Q: What does r2SCAN meta-GGA give for an In atom (bonded to 5 O; 3.11 Å from the defect) at interstitial H (charge -1; as H on metal; nearest metals Zn at 1.6 Å, Zn at 1.8 Å, Ga at 2.8 Å, Ga at 3.0 Å and In at 3.1 Å) in amorphous InGaZnO4 quenched at 3 K/ps (remark: not checked against measurements; a learned potential made the glass; usually not the lowest form at this charge; without the cell's charged background, about 0.2 eV higher per unit of positive charge; with the core hole its sign may differ)?
A: The In 1s binding energy shift in the initial-state approximation, relative to the In mean in the pristine film is 0.31 eV and the initial-state chemical shift of the In 1s XPS binding energy from the same atom's defect-free value is -0.12 eV.